Calculated properties

Q: What does MVS give for a neutral Ru vacancy (next to 8 Al) in TiRu3Al2 (P4/mmm) (24-atom cell) (remark: doubtful)?
A: The DOS within ~0.4 eV of E_F is 0.557 states/eV per atom.

Task: estimate the DFT-PBEsol result for a Si_Fe^0 center in MnFeSi2 (manganese iron silicide) (P21) (32-atom cell, μ_i = μ_i(pure element)).
Answer: energy of formation 1.60 eV

Task: estimate the DFT (r2SCAN) result for the Hf-Mo-Ru compound Hf2MoRu (P4/mmm).
Answer: length of lattice vector a 3.249 Å, lattice constant c 6.618 Å, density 13.16 g/cm^3, mean nearest-neighbour distance 2.821 Å and min. internuclear distance 2.811 Å

Task: estimate the WC result for a v_Cu^0 center in Au-Cu-In compound AuCu4In (F-43m) (periodic cell with 24 atoms).
Answer: DOS within ~0.4 eV of E_F 0.328 states/eV per atom

Q: What does r2SCAN+rVV10 give for Ag4AuSnBiSb (I212121)?
A: The DOS within ~0.4 eV of E_F is 0.337 states/eV per atom.

Task: estimate the DFT (r2SCAN) result for the (110) face of W-Pd-Au compound WPd4Au (Pmmm) (4.5 Å thick film) (remark: doubtful: the average over energy may be far from the value at the Fermi level itself, and can even change the other way).
Answer: DOS within ~0.2 eV of E_F 0.581 states/eV per atom

Task: estimate the rVV10 result for a Sb_Bi center (next to 3 Cl and 3 Se) in Bi2SSeCl2 (P3m1) (substitution level 1/8).
Answer: substitutional energy 0.37 eV

Task: estimate the DFT (r2SCAN) result for In substituting for Ti in MoSi2-type Ti2Pd (I4/mmm) (1 in 18).
Answer: substitutional energy 0.21 eV

Task: estimate the DFT (r2SCAN) result for a Ga_Si center in Cu2ZnSiSe2Te2 (Fmm2) (substitution level 1/4).
Answer: length of lattice vector a 7.988 Å, unit-cell parameter b 8.249 Å, lattice constant c 11.62 Å, average bond length at the dopant site (4 nearest neighbors) 2.518 Å and atomic volume change ΔΩ/Ω_0 0.468 %

Q: What does DFT (LDA) give for a (100) film of Rb2NiSb2 (about 7 Å thick (on the ordered crystal's own axes))?
A: The EA is 2.20 eV.

Q: What does DFT (r2SCAN) give for a Hf_Zr center in Mg2ScZrAu2Ag2 (P-4m2) (substitution level 1/4)?
A: The DOS within ~0.4 eV of E_F is 0.512 states/eV per atom.

Task: estimate the N12 result for Fe substituting for Sb (site 2 of 3) in hexagonal Sb2Te (P-3m1) (1 in 24).
Answer: DOS within ~0.4 eV of E_F 0.289 states/eV per atom, spin polarisation near the Fermi level -21.45 %, net spin magnetisation per cell 3.967 μB and maximum local spin moment 2.995 μB

Task: estimate the DFT (r2SCAN) result for the (010) surface of Ga2AlP3 (Cc) (5.8 Å film).
Answer: γ_surf 1.05 J m⁻²

Task: estimate the optB86b-vdW result for the Mo-Pd compound MoPd5 (Cmmm).
Answer: DOS within ~0.2 eV of E_F 0.891 states/eV per atom

Q: What does DFT (r2SCAN) give for Co substituting for Cu in Cu2ZnSiS3Se (Cm) (1 in 8)?
A: The length of lattice vector a is 7.517 Å, the unit-cell parameter b is 7.443 Å, the lattice constant c is 6.520 Å, the average bond length at the dopant site (4 nearest neighbors) is 2.308 Å and the atomic volume change ΔΩ/Ω_0 is -0.061 %.

Q: What does DFT-PBEsol give for a (100) film of HfMn2P2 (hafnium manganese phosphide) (~8 Å thick, indexed on the ordered crystal's axes)?
A: The length of lattice vector a is 3.804 Å, the unit-cell parameter b is 8.869 Å, the mean nearest-neighbour distance is 2.307 Å and the separation of the outermost nuclei along the surface normal is 5.872 Å.

Q: What does PET-OMat-S (machine-learned potential) give for a Sb_Sn center (site 1 of 3) in HfSn3O8 (hafnium tin oxide) (Cm) (substitution level 1/9)?
A: The substitutional energy is 1.12 eV.

Q: What does DFT (LDA) give for Pt2NiPdAu2Ga2 (P4mm) (remark: doubtful: it includes the strain energy of another functional's geometry)?
A: The PtPdAuGa–PtNiAuGa mixing energy (P4mm endmembers as reference) is 17.55 meV/atom.

Q: What does DFT-PBEsol give for an In_Ag center in Sr-Sc-Ag compound SrScAg2 (P4/mmm) (substitution level 1/16)?
A: The substitutional energy is -0.46 eV.

Task: estimate the hybrid DFT (HSE06) result for the (010) surface of Pt2B (Fddd) (6.4 Å film) (remark: doubtful).
Answer: DOS within ~0.2 eV of E_F 0.258 states/eV per atom

Task: estimate the hybrid DFT (HSE06) result for the Sr2ZnNAs(100) surface (P21/m) (19.5 Å thick film).
Answer: computed electronic band gap 1.10 eV

Task: estimate the DFT-PBEsol result for Ir substituting for Ru in FeSi-type RuSi (P213) (1 in 16) (remark: doubtful).
Answer: net spin magnetisation per cell 0.471 μB and maximum local spin moment 0.056 μB

Q: What does DFT (LDA) give for a P_N center (site 2 of 2) in Ti4InN3 (titanium indium nitride) (P63/mmc) (16.7% P doping)?
A: The computed HOMO-LUMO energy gap ΔE_HL is 0.000 eV.

Task: estimate the HSE03 result for the RbAlPH(11-20) surface (P63mc) (4.0 Å thick film) (remark: doubtful: it includes the strain energy of another functional's geometry).
Answer: γ_surf 0.40 J m⁻²